Relaxed structures from a DFT study of interstitial H at the Al core of the 90° Shockley partial in AlAs (F-43m)

They can include metastable forms and reference structures, such as a clean host or a free molecule. Learned potentials proposed many of the starting structures, and made any amorphous part.

The defect in the dipole's cell (Al288As288H, charge +2, net moment 1 μB), relaxed in r2SCAN:
577
Lattice="19.6482 -19.728 0.0167 22.0094 19.728 -0.0284 0 0 16.0645" pbc="T T T"
Al 22.725 -16.021 0.016
As 15.68 -13.56 0.011
As 22.629 -13.561 0.009
Al 18.006 -12.737 0.011
As 10.989 -10.271 0.023
As 17.978 -10.272 0.006
Al 20.301 -9.453 0.004
As 20.342 -6.989 0.001
As 27.228 -6.998 0
Al 22.661 -6.161 -0.001
Al 29.538 -6.214 0.021
Al 8.607 -6.141 0.017
As 36.279 -3.798 -0.007
As 8.511 -3.681 0.019
As 29.605 -3.748 0.016
Al 3.81 -2.867 0.013
Al 1.099 0.416 0.018
Al 7.892 0.403 0.044
As 35.475 2.83 0.01
As 21.202 2.877 -0.009
Al 23.534 3.718 -0.009
Al 37.801 3.706 -0.013
Al 16.715 3.774 -0.003
As 30.652 6.115 0.039
As 16.757 6.207 0.004
As 23.638 6.174 -0.003
Al 19.06 7.008 -0.002
Al 25.969 6.989 0.004
Al 32.99 6.966 0.005
As 12.154 9.428 -0.01
As 19.068 9.456 0.005
As 26 9.452 0.001
Al 14.458 10.222 0.027
Al 21.371 10.284 -0.004
Al 28.327 10.273 0.013
As 21.324 12.742 -0.008
As 28.297 12.74 -0.004
Al 16.722 13.483 -0.003
Al 23.631 13.566 -0.011
As 23.511 16.025 -0.022
Al 18.886 16.828 -0.022
As 3.439 -0.419 0.08
Al 30.637 3.633 0.099
As 14.431 12.665 0.074
Al 31.923 -3.02 0.23
Al 14.318 0.668 0.159
H 12.738 0.485 0.617
As 32.479 -0.612 0.745
Al 11.326 0.621 1.545
As 34.78 -0.619 1.75
As 12.254 -3.589 1.861
As 28.85 -0.473 1.939
Al 24.382 0.43 1.931
As 10.964 2.99 1.927
As 16.978 -16.845 2.016
Al 19.29 -16.015 2.022
As 19.173 -13.558 2.017
As 26.06 -13.524 1.994
Al 14.479 -12.767 2.021
Al 21.483 -12.737 2.016
As 14.476 -10.283 2.014
As 21.451 -10.277 2.011
As 28.334 -10.269 1.996
Al 16.814 -9.457 2.016
Al 30.649 -9.518 2.008
Al 9.828 -9.411 2.035
Al 23.756 -9.447 2.011
As 30.643 -7.087 2.014
As 16.859 -6.984 2.017
As 23.789 -6.99 2.006
As 9.839 -6.915 2.023
Al 19.198 -6.168 2.011
Al 26.097 -6.183 2.004
Al 12.188 -6.084 1.954
As 5.028 -3.674 2.028
As 19.337 -3.702 2.012
As 26.197 -3.721 1.997
Al 35.151 -3.05 2.018
Al 14.695 -2.85 1.974
Al 21.679 -2.863 1.999
Al 28.503 -2.932 2.014
As 22.03 -0.412 1.981
Al 17.572 0.417 2.026
Al 39.325 0.431 1.974
As 4.221 2.869 2.004
As 17.775 2.873 2.005
As 24.697 2.879 1.99
Al 34.199 3.584 2.021
Al 20.085 3.712 2.004
Al 27.065 3.683 2.001
Al 6.476 3.76 1.968
Al 13.25 3.815 1.996
As 34.149 6.08 2.004
As 13.294 6.239 2.002
As 20.182 6.167 2.007
As 27.142 6.151 2.009
Al 8.7 7.024 1.958
Al 15.608 6.996 2.013
Al 22.494 7.003 2.007
As 15.613 9.434 2.031
As 29.514 9.445 2.022
As 22.524 9.463 2.006
Al 17.911 10.256 2.014
Al 24.841 10.289 2.007
As 17.869 12.707 2.016
As 24.81 12.753 2.001
Al 20.159 13.548 2.002
Al 27.13 13.588 2.005
As 20.04 16.006 1.988
Al 22.326 16.849 1.986
As 21.998 19.304 1.994
Al 32.934 -6.307 2.123
Al 7.348 -2.802 2.059
As 15.279 -0.437 2.072
Al 4.635 0.425 2.066
Al 29.488 6.959 2.051
As 7.022 -0.35 2.193
As 31.766 2.782 2.154
As 32.892 -3.872 2.266
Al 31.081 0.412 2.477
As 11.818 -0.416 3.719
Al 11.179 -2.808 3.929
As 38.117 -0.425 3.921
Al 27.705 0.417 3.896
Al 35.739 0.416 3.887
As 20.444 -16.853 4.028
Al 22.742 -16.023 4.033
As 15.678 -13.568 4.024
As 22.628 -13.568 4.025
Al 18.004 -12.743 4.023
Al 24.922 -12.738 4.018
As 10.991 -10.28 4.036
As 17.98 -10.28 4.02
As 24.883 -10.289 4.016
Al 20.302 -9.459 4.018
Al 27.184 -9.49 4.009
Al 13.317 -9.414 4.014
As 27.184 -7.052 4.013
As 20.345 -6.997 4.014
As 13.339 -6.919 3.992
Al 29.5 -6.338 4.022
Al 22.661 -6.164 4.012
Al 15.699 -6.137 4.02
Al 8.681 -6.026 4.034
As 29.492 -3.919 4.006
As 36.285 -3.774 4.048
As 15.805 -3.662 4.025
As 22.789 -3.704 4.007
As 8.707 -3.503 4.038
Al 3.795 -2.874 4.028
Al 18.196 -2.866 4.017
Al 25.108 -2.878 4.003
As 3.463 -0.42 4.04
As 25.403 -0.422 3.974
Al 1.132 0.423 4.01
Al 14.1 0.433 4.02
Al 20.933 0.424 4.018
As 28.215 2.84 4.031
As 14.337 2.885 3.975
As 21.21 2.876 4.01
As 35.453 2.858 4.009
As 7.557 3.011 4.002
Al 16.643 3.706 4.004
Al 23.544 3.714 4.002
Al 37.796 3.699 3.988
Al 9.837 3.818 3.971
As 9.852 6.25 3.96
As 16.726 6.156 4.018
As 23.65 6.176 4.01
Al 12.15 7.03 4.006
Al 19.034 6.98 4.013
Al 25.981 7.001 4.013
Al 32.991 6.956 4.019
As 19.057 9.433 4.017
As 12.149 9.46 4.015
As 26.023 9.473 4.012
Al 14.466 10.212 4.046
Al 21.36 10.272 4.014
Al 28.354 10.315 4.022
As 21.318 12.731 4.009
As 28.359 12.804 4.008
Al 16.724 13.498 4.032
Al 23.624 13.559 4.006
As 23.501 16.017 3.995
Al 18.882 16.85 3.987
As 18.586 -0.421 4.067
As 30.648 6.109 4.082
As 14.449 12.644 4.09
Al 30.624 3.627 4.151
Al 31.703 -3.045 4.268
Al 8.034 0.615 4.283
As 31.189 -0.626 4.802
Al 10.366 0.637 5.379
As 28.878 -0.62 5.777
As 34.807 -0.483 5.926
Al 39.302 0.42 5.939
As 10.973 2.957 5.936
As 16.959 -16.854 6.027
Al 19.279 -16.026 6.034
As 19.165 -13.567 6.034
As 26.062 -13.52 6.041
Al 14.513 -12.727 6.032
Al 21.476 -12.745 6.033
As 14.492 -10.256 6.019
As 21.443 -10.286 6.029
As 28.337 -10.269 6.019
Al 23.748 -9.459 6.022
Al 30.646 -9.497 6.043
Al 9.829 -9.414 6.043
Al 16.826 -9.446 6.025
As 16.869 -6.98 6.017
As 23.775 -7.005 6.022
As 9.84 -6.917 6.039
Al 19.206 -6.168 6.021
Al 26.084 -6.214 6.023
Al 12.188 -6.086 6.02
As 26.159 -3.762 6.019
As 5.012 -3.701 6.027
As 19.342 -3.707 6.016
As 12.248 -3.589 6.02
Al 28.468 -3.04 6.003
Al 21.683 -2.868 6.017
Al 35.127 -2.947 6.037
Al 7.324 -2.821 6.034
As 22.035 -0.419 6.023
Al 24.358 0.441 6.001
As 4.221 2.875 6.032
As 17.743 2.867 6.018
As 24.68 2.888 6.017
Al 20.068 3.701 6.015
Al 27.035 3.706 6.017
Al 6.483 3.764 6.036
Al 13.247 3.762 5.966
As 13.291 6.199 6
As 20.172 6.159 6.02
As 27.133 6.168 6.028
As 34.197 6.159 6.026
Al 8.707 7.02 5.984
Al 15.598 6.983 6.026
Al 22.489 6.993 6.017
As 22.52 9.453 6.02
As 29.51 9.462 6.037
Al 17.912 10.241 6.026
Al 24.838 10.278 6.02
As 17.879 12.689 6.028
As 24.803 12.74 6.013
Al 20.161 13.553 6.015
Al 27.123 13.569 6.012
As 20.04 16.015 5.998
Al 22.329 16.856 6.001
As 22.008 19.314 5.979
As 30.641 -7.062 6.051
Al 32.943 -6.299 6.11
Al 14.66 -2.834 6.053
As 6.795 -0.412 6.141
As 15.004 -0.375 6.137
Al 4.501 0.419 6.085
Al 17.407 0.423 6.056
Al 34.276 3.695 6.052
Al 29.476 6.982 6.066
As 15.611 9.424 6.051
As 32.909 -3.86 6.196
As 31.944 2.833 6.174
Al 32.595 0.454 6.489
As 10.35 -0.39 7.704
Al 10.859 -2.815 7.947
As 25.563 -0.418 7.948
Al 27.947 0.421 7.912
Al 35.963 0.397 7.887
Al 9.87 3.793 7.945
As 20.435 -16.854 8.044
Al 22.731 -16.021 8.05
As 15.68 -13.559 8.043
As 22.631 -13.561 8.042
Al 18.006 -12.736 8.043
Al 24.916 -12.697 8.034
As 17.978 -10.272 8.038
As 24.896 -10.249 8.032
Al 20.301 -9.454 8.037
Al 27.205 -9.451 8.026
Al 13.324 -9.439 8.033
As 13.366 -6.961 8.009
As 20.342 -6.991 8.034
As 27.229 -6.999 8.033
Al 15.717 -6.163 8.029
Al 22.662 -6.163 8.032
Al 8.617 -6.128 8.049
As 36.278 -3.798 8.025
As 15.85 -3.698 8.023
As 22.796 -3.699 8.027
As 29.606 -3.748 8.048
Al 3.816 -2.865 8.046
Al 18.215 -2.88 8.027
Al 25.119 -2.864 8.021
As 18.572 -0.433 8.019
As 38.266 -0.436 7.976
Al 1.104 0.418 8.049
Al 20.902 0.425 8.01
As 35.474 2.83 8.042
As 7.632 2.89 8.021
As 21.197 2.875 8.024
As 28.245 2.861 8.003
As 14.355 3.029 8.016
Al 23.531 3.717 8.023
Al 37.8 3.706 8.019
Al 16.68 3.751 8.026
As 9.854 6.226 7.987
As 16.742 6.19 8.035
As 23.637 6.174 8.03
Al 12.157 6.999 8.01
Al 19.048 6.999 8.03
Al 25.969 6.991 8.037
Al 32.99 6.967 8.037
As 12.156 9.431 8.022
As 19.065 9.449 8.037
As 26.003 9.455 8.033
Al 21.368 10.281 8.028
Al 28.33 10.28 8.045
As 21.325 12.74 8.025
As 28.305 12.75 8.028
Al 16.722 13.484 8.029
Al 23.632 13.566 8.022
As 23.516 16.026 8.01
Al 18.885 16.828 8.01
As 10.989 -10.27 8.056
Al 29.538 -6.215 8.053
As 8.532 -3.66 8.051
As 3.448 -0.418 8.111
Al 7.983 0.432 8.096
Al 30.638 3.633 8.131
As 30.652 6.115 8.071
Al 14.459 10.223 8.06
As 14.431 12.666 8.106
Al 14.071 0.634 8.191
Al 31.923 -3.02 8.263
As 32.478 -0.612 8.777
Al 11.522 0.642 9.57
As 34.779 -0.619 9.783
As 12.252 -3.599 9.903
As 16.978 -16.845 10.046
As 19.173 -13.558 10.049
As 26.062 -13.521 10.026
Al 21.483 -12.736 10.048
As 14.476 -10.282 10.047
As 21.451 -10.278 10.043
As 28.336 -10.271 10.03
Al 16.813 -9.457 10.048
Al 30.65 -9.518 10.042
Al 23.756 -9.448 10.043
As 30.643 -7.087 10.047
As 16.858 -6.984 10.048
As 23.789 -6.991 10.039
Al 19.198 -6.17 10.042
Al 26.098 -6.184 10.037
Al 12.188 -6.09 9.99
As 19.335 -3.704 10.042
As 26.198 -3.722 10.03
Al 35.151 -3.05 10.05
Al 14.68 -2.854 10.008
Al 21.677 -2.864 10.03
Al 28.504 -2.933 10.047
As 28.852 -0.474 9.972
As 22.028 -0.414 10.007
Al 17.514 0.423 10.033
Al 24.381 0.43 9.96
Al 39.322 0.432 10.002
As 4.229 2.87 10.036
As 17.758 2.873 10.033
As 24.697 2.878 10.02
As 10.962 2.979 9.969
Al 20.074 3.709 10.032
Al 27.065 3.683 10.032
Al 6.483 3.765 10.006
Al 13.236 3.824 10.03
As 34.149 6.08 10.036
As 13.294 6.246 10.038
As 20.177 6.165 10.038
As 27.142 6.151 10.04
Al 8.705 7.022 9.993
Al 15.608 6.996 10.046
Al 22.49 7.002 10.038
As 22.523 9.462 10.038
Al 17.911 10.255 10.046
Al 24.841 10.29 10.039
As 17.869 12.707 10.047
As 24.813 12.755 10.033
Al 20.159 13.547 10.034
Al 27.134 13.592 10.038
As 20.039 16.005 10.019
Al 22.326 16.848 10.016
As 21.993 19.303 10.018
Al 19.29 -16.015 10.052
Al 14.478 -12.766 10.053
Al 9.827 -9.411 10.067
As 9.838 -6.914 10.056
As 5.037 -3.669 10.061
Al 7.36 -2.795 10.093
As 15.193 -0.426 10.074
Al 4.652 0.428 10.089
Al 34.199 3.584 10.053
Al 29.488 6.959 10.082
As 15.614 9.434 10.063
As 29.514 9.446 10.054
Al 32.934 -6.307 10.155
As 7.052 -0.341 10.214
As 31.767 2.782 10.187
As 32.892 -3.872 10.299
Al 31.082 0.412 10.51
As 11.814 -0.413 11.789
Al 27.705 0.417 11.927
Al 35.739 0.416 11.919
Al 24.921 -12.738 12.05
As 24.883 -10.289 12.048
Al 27.184 -9.49 12.041
Al 13.316 -9.414 12.048
As 27.185 -7.052 12.046
As 20.345 -6.997 12.046
As 13.338 -6.919 12.029
Al 22.661 -6.165 12.044
As 29.492 -3.92 12.039
As 22.789 -3.704 12.038
Al 18.192 -2.868 12.045
Al 25.108 -2.878 12.034
Al 11.18 -2.803 11.969
As 3.452 -0.421 12.05
As 25.402 -0.422 12.003
As 38.118 -0.425 11.952
Al 1.126 0.422 12.031
Al 20.922 0.424 12.035
As 14.335 2.885 12.006
As 21.207 2.876 12.036
As 35.453 2.858 12.041
As 7.558 3.014 12.04
Al 16.64 3.706 12.039
Al 23.542 3.713 12.03
Al 37.796 3.698 12.02
Al 9.842 3.81 12.015
As 9.854 6.245 11.996
As 23.649 6.175 12.04
Al 12.15 7.03 12.043
Al 19.034 6.98 12.046
Al 25.98 7.001 12.045
As 19.057 9.433 12.049
As 12.149 9.46 12.049
As 26.023 9.473 12.044
Al 21.359 10.271 12.046
As 21.317 12.73 12.041
As 28.358 12.803 12.041
Al 23.623 13.558 12.038
As 23.5 16.016 12.026
Al 18.882 16.85 12.018
As 20.442 -16.853 12.057
Al 22.739 -16.022 12.062
As 15.678 -13.568 12.056
As 22.627 -13.568 12.055
Al 18.004 -12.743 12.055
As 10.991 -10.28 12.067
As 17.98 -10.28 12.051
Al 20.302 -9.459 12.05
Al 29.5 -6.338 12.055
Al 15.698 -6.138 12.051
Al 8.68 -6.025 12.069
As 36.285 -3.774 12.08
As 15.802 -3.662 12.054
As 8.707 -3.502 12.075
Al 3.793 -2.874 12.058
As 18.568 -0.42 12.065
Al 14.091 0.434 12.072
As 28.215 2.84 12.063
As 30.648 6.108 12.114
As 16.726 6.156 12.051
Al 32.991 6.955 12.051
Al 14.466 10.212 12.078
Al 28.354 10.314 12.054
As 14.449 12.644 12.122
Al 16.724 13.498 12.064
Al 30.624 3.627 12.182
Al 31.703 -3.045 12.301
Al 8.03 0.618 12.321
As 31.189 -0.626 12.836
Al 10.346 0.631 13.444
As 28.877 -0.62 13.809
As 16.869 -6.979 14.048
As 19.342 -3.705 14.044
Al 28.468 -3.04 14.035
Al 21.683 -2.866 14.046
As 34.809 -0.483 13.959
As 22.029 -0.417 14.043
Al 24.354 0.442 14.028
Al 39.303 0.419 13.97
As 10.98 2.949 13.982
As 17.755 2.87 14.048
As 24.679 2.888 14.046
Al 20.077 3.703 14.044
Al 27.035 3.705 14.048
Al 13.255 3.756 14.002
As 13.292 6.195 14.035
Al 8.704 7.02 14.015
Al 22.492 6.993 14.049
As 24.8 12.737 14.045
Al 20.161 13.553 14.047
Al 27.118 13.564 14.044
As 20.039 16.015 14.029
Al 22.328 16.856 14.032
As 22.01 19.315 14.008
As 16.958 -16.855 14.058
Al 19.277 -16.026 14.064
As 19.164 -13.567 14.066
As 26.058 -13.521 14.073
Al 14.514 -12.728 14.065
Al 21.476 -12.745 14.064
As 14.493 -10.256 14.052
As 21.443 -10.286 14.061
As 28.336 -10.269 14.051
Al 23.748 -9.458 14.054
Al 30.645 -9.498 14.076
Al 9.829 -9.415 14.075
Al 16.827 -9.446 14.057
As 30.641 -7.062 14.084
As 23.774 -7.004 14.055
As 9.839 -6.919 14.072
Al 32.943 -6.299 14.142
Al 19.206 -6.167 14.052
Al 26.083 -6.213 14.055
Al 12.185 -6.081 14.057
As 26.158 -3.762 14.051
As 5.002 -3.708 14.059
As 12.244 -3.581 14.062
Al 35.127 -2.947 14.069
Al 7.31 -2.823 14.065
Al 14.665 -2.841 14.09
As 6.74 -0.421 14.139
As 15.062 -0.388 14.15
Al 4.465 0.415 14.102
Al 17.445 0.422 14.076
As 4.211 2.874 14.062
Al 34.277 3.695 14.084
Al 6.474 3.762 14.07
As 20.176 6.16 14.052
As 27.132 6.168 14.059
As 34.197 6.159 14.058
Al 15.599 6.984 14.059
Al 29.476 6.981 14.097
As 15.611 9.424 14.084
As 22.52 9.452 14.052
As 29.51 9.46 14.068
Al 17.912 10.242 14.059
Al 24.837 10.276 14.052
As 17.878 12.689 14.06
As 32.909 -3.86 14.229
As 31.944 2.833 14.206
Al 32.596 0.454 14.522
As 10.195 -0.419 15.739
Al 27.943 0.422 15.943
Al 35.965 0.396 15.92
As 13.367 -6.961 16.042
Al 10.826 -2.815 15.98
As 25.558 -0.416 15.978
As 38.27 -0.435 16.01
Al 20.916 0.426 16.042
As 7.617 2.877 16.049
As 28.244 2.861 16.035
As 14.402 3.06 16.048
Al 9.854 3.79 15.973
As 9.848 6.223 16.018
Al 12.153 6.995 16.042
As 20.43 -16.856 16.076
Al 24.914 -12.697 16.067
As 24.895 -10.249 16.065
Al 27.203 -9.45 16.058
Al 13.324 -9.439 16.065
Al 15.719 -6.165 16.062
As 15.858 -3.701 16.056
As 22.794 -3.696 16.058
Al 18.223 -2.878 16.058
Al 25.118 -2.863 16.052
As 18.594 -0.432 16.052
